DFT results

* 2H-aluminum nitride, phosphorus atom occupying an aluminum lattice site (PAl), charge 0, atom: Al with 5 N at 1.94 to 2.06 Å, 4.8 Å from the defect: r2SCAN ground-state partial charge on aluminum from Bader analysis 2.42 e, change in Al Bader charge relative to the perfect crystal 0.02 e